DFT results

At the ωB97M(2)//PBE0-D3(BJ) level, the gas-phase reaction [AlCl2(NMe2)]2 → 2 AlCl2(NMe2) (remark: not checked against measurements) shows a 298 K dissociation enthalpy of 276.0 kJ mol⁻¹. At the r2SCAN-D4//PBE0-D3(BJ) level, the gas-phase reaction [Ag(NMe2)]2 → 2 Ag(NMe2) (remark: not checked against measurements) shows a 298 K dissociation enthalpy of 181.9 kJ mol⁻¹. At the PBE0-D3(BJ) level, the gas-phase reaction [AlMe2(NEtMe)]2 → 2 AlMe2(NEtMe) (remark: not checked against measurements) shows a 298 K dissociation enthalpy of 231.7 kJ mol⁻¹ and a reaction entropy at 298 K and 1 bar of 247 J/(mol K). At the ωB97M-V//PBE0-D3(BJ) level, the gas-phase reaction [Al(SH)3]2 → 2 Al(SH)3 (remark: not checked against measurements) shows a 298 K dissociation enthalpy of 139.1 kJ mol⁻¹, a ΔrG (298 K, 1 bar) of 85 kJ mol⁻¹, a ΔrG (500 K, 1 bar) of 46 kJ mol⁻¹ and a ΔrG (700 K, 1 bar) of 8 kJ mol⁻¹. According to ωB97M(2)//PBE0-D3(BJ), the gas-phase reaction [InHCl2]2 → 2 InHCl2 (remark: not checked against measurements) has a 298 K dissociation enthalpy of 130.0 kJ mol⁻¹. According to ωB97M(2)//PBE0-D3(BJ), the gas-phase reaction [La(NEt2)3]2 → 2 La(NEt2)3 (remark: not checked against measurements) has a 298 K dissociation enthalpy of 213.3 kJ mol⁻¹. At the CCSD(T)//PBE0-D3(BJ) level, the gas-phase reaction [AlH2(NEt2)]2 → 2 AlH2(NEt2) (remark: not checked against measurements) shows a 298 K dissociation enthalpy of 233.7 kJ mol⁻¹. At the r2SCAN-D4//PBE0-D3(BJ) level, the gas-phase reaction [Lu(OH)3]2 → 2 Lu(OH)3 (remark: not checked against measurements) shows a 298 K dissociation enthalpy of 296.2 kJ mol⁻¹. According to PBE0-D3(BJ), the gas-phase reaction [AlMe2F]2 → 2 AlMe2F has a 298 K dissociation enthalpy of 180.6 kJ mol⁻¹ and a reaction entropy at 298 K and 1 bar of 215 J/(mol K). According to ωB97M-V//PBE0-D3(BJ), the gas-phase reaction [BeEt2]2 → 2 BeEt2 (remark: not checked against measurements) has a 298 K dissociation enthalpy of 95.1 kJ mol⁻¹, a ΔrG (298 K, 1 bar) of 35 kJ mol⁻¹, a ΔrG (500 K, 1 bar) of -7 kJ mol⁻¹ and a ΔrG (700 K, 1 bar) of -47 kJ mol⁻¹. According to r2SCAN-D4//PBE0-D3(BJ), the gas-phase reaction [LuBr3]2 → 2 LuBr3 (remark: not checked against measurements) has a 298 K dissociation enthalpy of 213.3 kJ mol⁻¹. At the r2SCAN-D4//PBE0-D3(BJ) level, the gas-phase reaction Mo2O2F8 → 2 MoOF4 (remark: not checked against measurements) shows a Δ_dissH(298 K) of 53.6 kJ mol⁻¹. At the r2SCAN-D4//PBE0-D3(BJ) level, the gas-phase reaction [AlH2(OEt)]2 → 2 AlH2(OEt) (remark: not checked against measurements) shows a 298 K dissociation enthalpy of 252.0 kJ mol⁻¹. At the ωB97M(2)//PBE0-D3(BJ) level, the gas-phase reaction Ta2(CH3O)10 → 2 Ta(CH3O)5 (remark: not checked against measurements) shows a Δ_dissH(298 K) of 170.3 kJ mol⁻¹. At the ωB97M-V//PBE0-D3(BJ) level, the gas-phase reaction [InMe3]2 → 2 InMe3 shows a 298 K dissociation enthalpy of 35.7 kJ mol⁻¹, a ΔrG (298 K, 1 bar) of -17 kJ mol⁻¹, a ΔrG (500 K, 1 bar) of -54 kJ mol⁻¹ and a ΔrG (700 K, 1 bar) of -90 kJ mol⁻¹. At the r2SCAN-D4//PBE0-D3(BJ) level, the gas-phase reaction [GaCl2(OH)]2 → 2 GaCl2(OH) (remark: not checked against measurements) shows a 298 K dissociation enthalpy of 200.0 kJ mol⁻¹.